According to PBEsol, polar orthorhombic (Pca21) Hf0.5Zr0.5O2 with Mg on 3.12% of the cation sites and Ta on 6.25% of the cation sites (stress-free, one quasi-random Zr15Hf14Ta2MgO64 cell, lowest unconstrained path found for polarization reversal in 32 formula units) (remark: not checked against measurements) has a switching barrier of 49.8 meV per formula unit.
According to transition-state theory on HSE06-D3(BJ)//r2SCAN+rVV10, the reaction GaCl3(g) → GaCl2* + Cl* (dissociative adsorption; GaCl2 goes to the Sb atom and Cl to the Al atom) at two bonded surface atoms (bare Al and bare Sb) on clean AlSb (110) facet (1.61 nm² surface cell) (remark: r2SCAN+rVV10 missed its lab check on barriers; the saddle may be that of another motion) has a log10 of the rate constant of crossing the barrier in s⁻¹ (from the adsorbed state, 400 °C) of 9.1, a log10 of the rate constant of crossing the barrier in s⁻¹ (from the adsorbed state, 550 °C) of 9.8 and a log10 of the rate constant of crossing the barrier in s⁻¹ (from the adsorbed state, 700 °C) of 10.4.
According to G0W0@ωB97X-D3(BJ)//ωB97X-D3(BJ), gaseous PtCl(CO)2 (name: dicarbonylchloroplatinum) (remark: not checked against measurements) has a binding energy of occupied level 7 (counted from the highest, with levels of like energy grouped) of 11.2 eV, a binding energy of occupied level 8 (counted from the highest, with levels of like energy grouped) of 11.6 eV, a binding energy of occupied level 9 (counted from the highest, with levels of like energy grouped) of 11.6 eV, a binding energy of occupied level 10 (counted from the highest, with levels of like energy grouped) of 12.1 eV, a binding energy of occupied level 11 (counted from the highest, with levels of like energy grouped) of 12.2 eV and a binding energy of occupied level 12 (counted from the highest, with levels of like energy grouped) of 13.2 eV.
According to LAK on r2SCAN geometries, an O atom (bonded to 4 Zn; 3.94 Å from the defect) at an O vacancy holding one H (charge +1; as H on metal; the missing O was bonded to 4 Zn; nearest metals Zn at 1.9 Å, Zn at 2.0 Å, Zn at 2.0 Å, Zn at 3.0 Å and Zn at 3.5 Å) in In-Zn-O in the amorphous phase (In:Zn at. ratio 1:3) (remark: such values missed their lab check; a learned potential made the glass) has a quadrupole coupling C_Q of ¹⁷O of -1.83 MHz.
At the rev-vdW-DF2 level, the reaction SiH2I2* → SiH2I* + I* on Si-terminated CoSi2(111) precovered with 2.7 Me-amd per nm² (1.49 nm² cell, Me-amd: N,N'-dimethylacetamidinate) (remark: the layer has a lower arrangement that the search missed; the barrier may be too low, as DFT didn't follow the whole path) shows a I-Si distance in the transition state (breaking bond) of 2.72 Å, a magnitude of the transition state's imaginary frequency (rigid slab) of 113 cm-1, a net Bader charge on the adsorbate in the transition state of -0.37 e and a zero-point correction to the forward barrier of -0.03 eV.
According to r2SCAN+rVV10, the band of the Si-O stretch of OH bonded to Hf and Si (one mode per cell) at the reacting site before the step O-HfCl3* + MeOH → O-HfCl2(OMe)* + HCl (earlier: HfCl4 binds at O-H and loses Cl as HCl) on low-cristobalite SiO$_{2}$(101) (single-silanol coverage: 4.9 nm⁻²) (cell area 1.6 nm²) has a mean length of the stretching bonds of 1.675 Å and a Cartesian force constant between the bond's two atoms (along the bond) of 18.7 eV/Å².
At the G0W0@ωB97X-D3(BJ)//ωB97X-D3(BJ) level, gaseous Rh(NH2) (name: amidorhodium) (remark: not checked against measurements) shows a binding energy of occupied level 13 (counted from the highest, with levels of like energy grouped) of 25.2 eV.
At the harmonic transition-state theory on rev-vdW-DF2 level, the reaction Ru(cod)(CO)3* + O* → Ru(cyclo[CCH2CH2CHCHCH2CH2CH])(CO)3* + OH* on Ru(0001) precovered with 7.5 O per nm² (1.59 nm² cell, cod: 1,5-cyclooctadiene) (remark: this method missed its lab check on clean surfaces' barriers; a ligand is bound by another atom than usual; may be too fast, as any rise to the separated fragments isn't counted) shows a log10 of the forward rate constant in s⁻¹ (200 °C, per site at unit coverages) of -4.5, a log10 of the forward rate constant in s⁻¹ (300 °C, per site at unit coverages) of -1.4 and a log10 of the forward rate constant in s⁻¹ (400 °C, per site at unit coverages) of 0.8.
According to LDA, rutile TiO2 with 1 Bi for Ti and 1 interstitial H in 16 formula units (lowest arrangement found, stress-free, space group P1, the ideal rutile cell's axes a ≤ b) (remark: not checked against measurements; the rutile cell can't hold a distortion that may lower it; functionals disagree on how polar it is; undoped rutile TiO2 comes out much too soft; includes local shifts around the defects) has a mean polar displacement of Ti along a of 0.014 Å, a mean polar displacement of Ti along b of 0.012 Å and a mean polar displacement of Ti along c of 0.012 Å.
At the HSE06 level, C on O's site with added H near the interface of amorphous Al2O3 on amorphous In3GaZn2O8 (0.3 Å into the amorphous Al2O3 from interface 1) (remark: one site in one model; one charge is only metastable; the glass itself may hold the carrier; includes a wider rearrangement of the stack; its depth differs with its charge; this method missed its lab check) shows a transition level above valence band of amorphous In3GaZn2O8 (+3/-1) of 2.93 eV and a transition level above valence band of amorphous In3GaZn2O8 (+2/+1) of 2.34 eV.
At the r2SCAN level, bismuth substituting for silicon in titanium disilicide (Fddd, no. 70) (remark: not checked against measurements) shows a solution energy (against bulk Bi and bulk Si) of 2.44 eV.
At the PBEsol on HSE06 geometries level, aluminum at a substitutional site adjacent to nitrogen at a substitutional site in diamond (carbon) (charge -1, spin 1/2, about Cs symmetry, nucleus: C with 4 C at 1.53 to 1.55 Å, 2.35 Å from the atom with the most spin, mean of 2 alike) shows an isotropic ¹³C hyperfine coupling a of 37.8 MHz, an axial ¹³C hyperfine coupling b (A∥ = a + 2b) of 2.61 MHz and a net spin on the atom (in its Voronoi cell) of 0.029 electrons.
At the transition-state theory on r2SCAN+rVV10 level, the reaction SiH2Cl2 → SiH2Cl* + Cl* (dissociative adsorption) on bare Si(100) surface, p(2×2) buckled-dimer reconstruction (1.18 nm² supercell) (remark: this method missed its lab check on barriers; a barrierless path may exist) shows a log10 of the rate constant of crossing the barrier in s⁻¹ (from the adsorbed state, 400 °C) of 11.3.
At the HSE06 on r2SCAN+rVV10 geometries level, layered hexagonal phase of Al$_{0.67}$Sc$_{0.33}$N with an yttrium cation fraction of 16.7%, constrained to stay flat (film constrained in plane to the (0001) net of the wurtzite phase, equibiaxial strain +1%, alloy modeled by one Al$_{24}$Sc$_{16}$Y$_{8}$N$_{48}$ SQS) (remark: this method missed its lab check) shows a theoretical band gap (counting any defect levels) of 2.03 eV.
At the HSE06 level, Ir on Al's site in α-Al2O3 (R-3c) (charge +3, spin 3/2, about C3 symmetry, nucleus: O with 4 Al at 1.78 to 1.99 Å, 3.79 Å from the atom with the most spin, mean of 3 alike) shows an isotropic ¹⁷O hyperfine coupling a of -0.93 MHz, an axial ¹⁷O hyperfine coupling b (A∥ = a + 2b) of -0.65 MHz, a quadrupole coupling eQVzz/h of ¹⁷O of 2.23 MHz, a field-gradient asymmetry η of 0.49, a net spin on the atom (in its Voronoi cell) of 0.009 electrons and a net p spin on the atom (in its PAW sphere) of 0.008 electrons.
According to r2SCAN+rVV10, the reaction Zn-O + H2 → Zn-H + H-O of one molecule with one Zn-O bond in vitreous InGaZnO$_{4}$ (at one 1.99 Å bond picked for a low product, with the attacked Zn bonded to 4 O, and the leaving O to 1 Ga, 1 Zn and 1 In at angles of 100° and 116° to the bond) (remark: this method missed its lab check on reaction energies; a learned potential made the glass; other bonds change too; the search is unsure in glasses with a metal; reducing the cations instead may be far more favourable; includes a lasting rearrangement of the glass) has a free energy of reaction (each gas at 1 bar, 25 °C) of 0.18 eV, a free energy of reaction (each gas at 1 bar, 400 °C) of 0.65 eV and a free energy of reaction (each gas at 1 bar, 900 °C) of 1.28 eV.
According to HSE06+D3(BJ), an O vacancy with added H near the interface of amorphous SiO2 on monolayer MoS2 (1.8 Å into the amorphous SiO2 from interface 1) (remark: one site in one model; includes a wider rearrangement of the stack; not checked against measurements) has a binding energy (positive if bound) relative to a free H atom (charge +1 before and after) of 4.13 eV, a binding energy (positive if bound) relative to a free H atom (charge 0 before and after) of 2.09 eV, a binding energy (positive if bound) relative to a free H atom (Fermi level at the VBM of monolayer MoS2) of 2.70 eV and a binding energy (positive if bound) relative to a free H atom (Fermi level at the CBM of monolayer MoS2) of 2.09 eV.
According to r2SCAN+rVV10, the band of the rock of CH3 bonded to C (the 2nd highest in wavenumber of 4 such; 4 modes per cell) at the reacting site after the step N-H* + Mo(NtBu)2(NMe2)2 → N-Mo(NtBu)2(NMe2)* + HNMe2 on β-Si$_{3}$N$_{4}$(0001) surface terminated with 6.0 NH$_{2}$ and 6.0 NH per nm² (cell area 1.5 nm²) (remark: such values missed their lab check in r2SCAN+rVV10; the product may have lower forms) has a harmonic wavenumber (intensity-weighted mean) of 1042 cm-1 and a harmonic wavenumber with D in place of H of 828 cm-1.
According to PBEsol, C diffusion along the Σ9 (221)[1-10] symmetric tilt grain boundary in fcc Ag (remark: the same calculation in r2SCAN missed its lab check) has a migration barrier of the interstitial C (along [1-10]) of 0.26 eV and a migration barrier of the interstitial C (along [11-4]) of 0.89 eV.
At the harmonic transition-state theory on r2SCAN+rVV10//rev-vdW-DF2 level, the reaction Si3H8* → SiH3SiH2* + SiH3* on Ni-terminated δ-Ni2Si(100) (axes b < a < c) precovered with 2.9 PF3 per nm² (surface cell area 1.05 nm²) (remark: the same calculation in rev-vdW-DF2 missed its lab check on clean surfaces' barriers; the layer rearranges into a higher form than its reference, and a lower one may exist; the barrier may be too low, as DFT didn't follow the whole path) shows a log10 of the backward rate constant in s⁻¹ (300 °C, per site at unit coverages) of -2.0 and a log10 of the reaction probability per collision from the gas (300 °C, if the layer doesn't block it) of 0.0.
According to HISS, a near-interface O vacancy plus N at the 4H-SiC(0001)/Al$_{2}$O$_{3}$ interface (0.8 Å into a-Al$_{2}$O$_{3}$ from interface 1, Al$_{2}$O$_{3}$/4H-SiC(0001) (Si face)) (remark: one site in one model; shallow levels aren't counted; includes a wider rearrangement of the stack) has a stable charge with the Fermi level at the VBM of 4H-SiC of 0.00 e and a stable charge with the Fermi level at the CBM of 4H-SiC of -1 e.
According to binary-encounter-Bethe (BEB) theory on G0W0 levels//ωB97X-D3(BJ), gaseous SnH3(vinyl) (name: trihydrido(vinyl)tin) (remark: not checked against measurements) has an electron energy at the peak of the ionization cross section of 62 eV.
At the r2SCAN+rVV10 level, a substrate-free Hf$_{0.5}$Zr$_{0.5}$O$_{2}$ film 6 cation layers thick, cut parallel to the (001) plane of the monoclinic P21/c crystal (Hf and Zr in alternate planes, 2×1 cell, bare, doped with 2 N for O and 1 O vacancy per 53 Å² cell, dopants in the second cation layer at the face with the lower vacuum level before doping) (remark: not checked against measurements) shows a mean change on doping in the bond vectors of cation layer 1 (counted from the face with the higher vacuum level before doping) of 0.04 Å, a mean change on doping in the bond vectors of cation layer 2 (counted from the face with the higher vacuum level before doping) of 0.06 Å, a mean change on doping in the bond vectors of cation layer 3 (counted from the face with the higher vacuum level before doping) of 0.09 Å, a mean change on doping in the bond vectors of cation layer 4 (counted from the face with the higher vacuum level before doping) of 0.32 Å, a mean change on doping in the bond vectors of cation layer 5 (counted from the face with the higher vacuum level before doping) of 0.21 Å and a mean change on doping in the bond vectors of cation layer 6 (counted from the face with the higher vacuum level before doping) of 0.07 Å.
At the PBEsol on r2SCAN geometries level, an extra Ga atom in amorphous Ti38B25N37 (relaxed from the largest voids, mean over sites) (remark: the same calculation in r2SCAN missed its lab check; a learned potential made the glass; some hops end in hardly any well; single hops understate the barrier to diffusion) shows a barrier of the easiest single hop of 1.14 eV and a solution energy at the easiest hop's saddle (against bulk Ga) of 1.84 eV.
According to HSE06 on r2SCAN geometries, an O atom (bonded to 1 Ga and 3 Zn at 1.85 to 2.21 Å) in amorphous In-Ga-Zn oxide (In:Ga:Zn = 1:2:1) (defect-free, quenched sample 8) (remark: such values missed their lab check; a learned potential made the glass) has a quadrupole coupling C_Q of ¹⁷O of -2.99 MHz.
At the r2SCAN ΔSCF on r2SCAN+rVV10 geometries level, a C atom (bonded to O and W, and to N of the surface) of intact adsorbed W(CO)6 on clean GaN(10$\bar{1}$0) (adsorbate coverage of 1.01 per nm²) (remark: its lab check passed, but had no case like this; at best metastable, as a reacted form is lower; less sure, as electrons probably drifted into a level that the hole pulls down) shows a core-level C 1s binding energy (from the vacuum level of the adsorbate-free surface, calibrated to one measured line) of 291.80 eV.
According to RPBE//rev-vdW-DF2, Al(iPr-amd)(CH3) adsorbed on Al/Cu-terminated θ-CuAl2(101) (iPr-amd: N,N'-diisopropylacetamidinate) (remark: the same calculation in rev-vdW-DF2 missed its lab check) has a formation energy (against Al(s), CH4(g), NH3(g) and H2(g)) of 8.35 eV.
At the r2SCAN level, cubic BN (F-43m) with a 1.56% Mg fraction on the B sublattice (1.3×10²¹ cm⁻³) (periodically repeated neutral dopants, lattice constants fixed at the undoped r2SCAN values) (remark: not checked against measurements) shows a mean linear lattice strain if the cell were freed of 0.446 %, a linear lattice strain per dopant density of 3.36 Å³ and a theoretical change in the band gap from the dopants' lattice strain alone of -0.018 eV.
At the HSE06-D3(BJ)//r2SCAN+rVV10 level, the etch step *ZnBr + *O + HBr(g) → *ZnBr-Br + *O-H, where Br is shared with Zn (HBr splitting its H-Br bond; once the site has reacted with 1 HBr) on pristine (10$\bar{1}$0) facet of hexagonal wurtzite ZnO (1.34 nm² surface cell) shows a theoretical gap of the thin slab with its surface states (before the step) of 2.54 eV, a highest occupied level of the slab (before the step, relative to vacuum) of -6.87 eV, a lowest unoccupied level of the slab (before the step, relative to vacuum) of -4.33 eV and a theoretical gap of the thin slab with its surface states (with the products adsorbed) of 2.55 eV.
At the HSE06 on r2SCAN geometries level, a Ga atom (bonded to 5 O at 1.85 to 2.08 Å) in amorphous In-Ga oxide (In:Ga = 1:2) (defect-free, quenched sample 4) (remark: such values missed their lab check; a learned potential made the glass) shows a quadrupole coupling C_Q of ⁷¹Ga of -11.9 MHz.
According to transition-state theory on r2SCAN+rVV10, the ligand transfer O* + POCl3 → O-POCl2* + Cl*, which hands Cl to a top Mo atom (originally bonded to 6 O) on adsorbate-free α-MoO$_{3}$(010) (1.29 nm² surface cell) (remark: not checked against measurements; the slab may be too thin) has a log10 of the rate of crossing the barrier in s⁻¹ (from the gas at 1 Torr, per free site, 150 °C) of -19.8, a log10 of the rate of crossing the barrier in s⁻¹ (from the gas at 1 Torr, per free site, 250 °C) of -15.9, a log10 of the rate of crossing the barrier in s⁻¹ (from the gas at 1 Torr, per free site, 350 °C) of -13.3, a log10 of the rate constant of crossing the barrier in s⁻¹ (from the adsorbed state, 150 °C) of -13.6, a log10 of the rate constant of crossing the barrier in s⁻¹ (from the adsorbed state, 250 °C) of -8.7 and a log10 of the rate constant of crossing the barrier in s⁻¹ (from the adsorbed state, 350 °C) of -5.4.
At the r2SCAN ΔSCF on r2SCAN+rVV10 geometries level, an N atom (in C8H25N4Ti; bonded to H, 2 C and Ti; donating an H bond to O) of reacted Ti(NMe2)4 (turned into C8H25N4Ti (with H from the slab, on O)) on hydroxylated anatase TiO$_{2}$(001) surface (4.7 terminal OH/nm²) (adsorbate coverage of 0.78 per nm²) (remark: not checked against measurements; the real surface's full reconstruction is left out; other products may be lower) shows a core-level N 1s binding-energy shift (relative to N bonded to 2 C and Ti in gaseous Ti(NMe2)4) of 2.75 eV, an initial-state part of the N 1s shift (relative to N bonded to 2 C and Ti in gaseous Ti(NMe2)4) of 3.15 eV and a final-state (screening) part of the N 1s shift (relative to N bonded to 2 C and Ti in gaseous Ti(NMe2)4) of -0.40 eV.